Calculated properties

Cd3IrO6 (11-20) [R-3]; DFT-r2SCAN (remark: may be polar); surface energy per unit area 0.94 J/m2
V6CoRh (111) [Pm-3]; DFT-r2SCAN; surface energy per unit area 2.97 J/m2
Ca16Cr15VO48 [P-1]; r2SCAN+U; formation energy -2.67 eV/atom
Ti2TcSi6 (101) [C222]; DFT-r2SCAN; electron work function 4.34 eV
Ca2GaSe4 [P21/c]; r2SCAN+rVV10; V/N 24.9 Å3/atom
Sn24Ge7O37(SeO3) [P1]; r2SCANh; net spin moment 0.00 Bohr magnetons per atom
Y3Cu4Ge4 [Immm], (121) surface; DFT-r2SCAN (remark: on (121), with the saddle 0.61 eV below the gas); kinetic barrier to dissociative adsorption of CO2 gas with the r2SCAN meta-GGA 0.00 eV
Zr4TaAl3 (210) [I4/mcm]; DFT-PBEsol; surface energy per unit area 1.99 J/m2
CdInBr3 [Pnma]; DFT-HSE06; theoretical VBM–CBM gap 2.67 eV
K2MnV2O7 (001) [P-421m]; r2SCAN+U; ionization potential (IP) 3.52 eV
Ni3(AsO4)2 (nickel orthoarsenate) [Cmce], (130)-oriented surface; r2SCAN+U (remark: with the H2O and NH3 split); relative energy of adsorption ΔEad(H2O) − ΔEad(NH3) at a surface metal or metalloid ion -0.08 eV
Mg8Hg7PbSi16As32 [I-4]; r2SCANh; formation energy -0.24 eV/atom
Ag2BeSnSe4 [I-42m]; DFT-r2SCAN; V/N 24.5 Å3/atom
D019 Fe3Sn (0001); DFT-r2SCAN; surface energy per unit area 1.50 J/m2
MoAl2 [P6222]; DFT-r2SCAN; mass density 5.46 g/cm³; energy relative to competing phases 186 meV per atom; cohesive energy Ec 4.44 eV/atom; density of states at the Fermi energy 0.64 per eV per atom
Cu8Be15InGa8Te32 [P-4]; HSEsol; net spin moment 0.00 Bohr magnetons per atom
Ca3Al2N4 [C2/c]; r2SCAN+U, scaled to measurement; Mn²⁺ emission energy (r2SCAN+U) 1.68 eV
wurtzite gallium(III) nitride, Zn_Ga; the study of a defect (r2SCAN, against HSE06's band edges, with one trapped carrier's self-interaction removed); ΔHf of the defect at EF = E_VBM + Eg/2 in its most favorable growth limit 1.57 eV
Sc2Rh5Te [Pbam]; DFT-r2SCAN; shear elastic modulus 84 GPa; modulus of elasticity 220 GPa
TlHf4S8 [R-3m], neutral V_S, S-rich; r2SCAN+rVV10; E_form 4.26 eV
BaMg2Ga2N4 [Cm]; DFT-HSE06; theoretical lowest direct bandgap 3.15 eV; theoretical E_gap with SO coupling 3.13 eV
ThBi [Fm-3m]; r2SCAN+rVV10; mass density 10.85 g/cm³; energy relative to competing phases 17 meV per atom; cohesive energy Ec 5.19 eV/atom; density of states at the Fermi energy 0.80 per eV per atom
Ti2VMo2 (0001) [R-3m]; DFT-r2SCAN; electron work function 3.59 eV
ThCo2Ni3 (010) [Cmmm]; DFT-r2SCAN; Ead of N using r²SCAN -1.63 eV